First-principles data

- β-Si₃N₄ [P6₃/m], nitrogen-site arsenic (AsN), charge +1, spin 1/2, on the N site with 3 Si at a mean 1.73 Å, about C3h symmetry, nucleus: N with 3 Si at 1.77 Å, 2.79 Å from the atom with the most spin, mean of 2 alike: r2SCAN on HSE06 geometries (remark: this charge is never the stable one; in a test radical the isotropic part was over 25% off the all-electron value) ¹⁴N isotropic hyperfine coupling constant 22.2 MHz, dipolar hyperfine coupling T of ¹⁴N (A∥ = A_iso + 2T) 6.43 MHz
- wurtzite GaN [P63mc], Ni on Ga's site, charge 0, spin 3/2, about C3v symmetry, nucleus: N with 4 Ga at 1.95 to 1.96 Å, 4.9 Å from the atom with the most spin, mean of 6 alike: DD-PBE0 on HSE06 geometries ¹⁴N isotropic hyperfine coupling constant 0.67 MHz, dipolar hyperfine coupling T of ¹⁴N (A∥ = A_iso + 2T) 0.25 MHz, ¹⁴N nuclear quadrupole coupling constant -0.06 MHz, net spin within the atom's Voronoi cell 0.011 electrons